Computed values

Pb4CdTe5 (I4/mmm); r²SCAN; electron band mass: 0.17 m₀
PbNi2Sn2O7 (I4/mmm); PBEsol+U (remark: not the ground state); total magnetic moment per atom: 0.33 μ_B/atom
Ag2CdGeSe3Te (Cm); vdW-DF2; bulk modulus K: 35 GPa
CsCl-type LiPd (Pm-3m), +3% biaxial strain in the (111) plane; PET-MAD-S 1.6 (machine-learned potential); lowest optical phonon frequency at Γ (imaginary shown as negative): 339.2 cm-1
Sr2SbSnP (P2_1/m); PBEsol; isotropic aggregate VS: 1.667 km s⁻¹; elastic-constant Debye temperature TD: 174.7 K
MgNbGa2 (P4/mmm); r²SCAN (remark: without LO-TO splitting); highest Γ-point phonon frequency: 319 cm-1
Rb4HI2Cl (Cmmm); PBEsol; bulk modulus K: 11 GPa
TiZr2 (I4/mmm); LDA; density of states within about 0.2 eV of the Fermi energy: 1.413 states/eV per atom; average electron speed at the Fermi level: 2.750 10⁵ m/s
BaPd2P4 (I4/mmm), on the lattice of BaNi2P4; PBEsol; intrinsic resistivity at 300 K: 31.5 uOhm cm
NbPd2 (Immm), -3% biaxial strain parallel to (100), zero out-of-plane strain; PET-OMat-S (machine-learned potential) (remark: without LO-TO splitting); highest Γ-point phonon frequency: 220 cm-1
MgZn3S3Se (Amm2), -3% (001) biaxial strain; SCAN; calculated minimum direct band gap: 2.404 eV
VB2 (P63/mmc); OFR2; density of states within about 0.4 eV of the Fermi energy: 0.225 states/eV per atom
ZrAuGa (C2/m); r²SCAN; intrinsic resistivity at 300 K: 50.1 uOhm cm
MgZnCdSeTe2 (C2); r²SCAN; static εr: 9.4
HfRu2Ga (P4/mmm); r²SCAN; ρph(300 K) in the ab plane: 13.97 uOhm cm; c-axis electron-phonon resistivity at 300 K: 8.219 uOhm cm; EPC constant λ: 0.263; mean free path le of conduction electrons at 300 K: 10.87 nm
Y2C electride (R-3m), +1.6% biaxial strain parallel to (0001), zero out-of-plane strain; optB88-vdW; density of states within about 0.2 eV of the Fermi energy: 0.951 states/eV per atom; average electron speed at the Fermi level: 2.031 10⁵ m/s; E_strained − E_unstrained: 6.814 meV per atom; average in-plane stress (tensile positive): 2.973 GPa
RbAuC2 (P4/mmm), -1.5% uniaxial strain along [001]; r²SCAN; calculated minimum direct band gap: 2.198 eV
MnNiPdS6 (P312); rVV10 (remark: not the ground state; doubtful: it relaxed to a cell whose proportions differ from the given one's by over 8%); lowest optical phonon frequency at Γ (imaginary shown as negative): 130.0 cm-1
BeAu2SiTe4 (I-4); r²SCAN; formation energy per atom: -0.12 eV per atom
Zr2Co2Ag (Immm); PBEsol; total magnetic moment per atom: 0.05 μ_B/atom
ordered Co2Ge0.5Si0.5 (P4/mmm), at the lattice parameters of Pt4GeSi; r²SCAN; total magnetic moment per atom: 0.94 μ_B/atom
TiRhAg2 (I4/mmm); r²SCAN; ρ_calc: 9.726 g/cm³; mean nearest-neighbour distance: 2.649 angstrom; unit cell dimension a: 3.747 angstrom; cell parameter along the c axis: 8.914 angstrom; Ag-site bond length averaged over the 12 nearest neighbours: 2.824 angstrom
VTiCN (P2/m); PBEsol; unit cell dimension a: 5.104 angstrom; b: 2.946 angstrom; cell parameter along the c axis: 5.105 angstrom; ρ_calc: 5.731 g/cm³; mean nearest-neighbour distance: 2.072 angstrom; lattice angle β of the conventional cell: 109.6 deg
Sc4TiVNi6 (C2/m), 5 GPa; HISS; volume per atom: 14.2 Å³/atom